Calculated properties

orthorhombic Ni₅Ge₃ [Cmmm] / r2SCAN / second-order elastic constant C11 241 GPa / second-order elastic constant C12 158 GPa / second-order elastic constant C13 149 GPa / second-order elastic constant C22 223 GPa / second-order elastic constant C23 133 GPa / second-order elastic constant C33 297 GPa